harmonic transition-state theory on rev-vdW-DF2 predicts that *CH$_3$CH$_2$I → *CH$_2$CH$_2$I + *H over Ru(0001) (remark: this method missed its lab check on barriers; the saddle is mainly another motion than the bond's breaking; a reactant or product has no intact minimum; further bonds break past the saddle) has a lg(k$_{fwd}$/s⁻¹) at 200 °C of 12.6, a lg(k$_{fwd}$/s⁻¹) at 300 °C of 12.7, a lg(k$_{fwd}$/s⁻¹) at 400 °C of 12.8 and a log10 of the fraction of gas-phase collisions with the surface that lead to reaction at 300 °C of 0.0.
harmonic transition-state theory on rev-vdW-DF2 predicts that the reaction HCOOH* + O* → HCOO* + OH* on Mo(110) (remark: this method missed its lab check on barriers) has a log₁₀(k$_1$/s⁻¹), forward step, per site with θ = 1 for each adsorbed reactant, T = 200 °C of 11.0, a log₁₀(k$_1$/s⁻¹), forward step, per site with θ = 1 for each adsorbed reactant, T = 300 °C of 11.3, a log₁₀(k$_1$/s⁻¹), forward step, per site with θ = 1 for each adsorbed reactant, T = 400 °C of 11.5 and a log10 k$_b$ (s⁻¹ per site, unit coverages) at 300 °C of 11.0.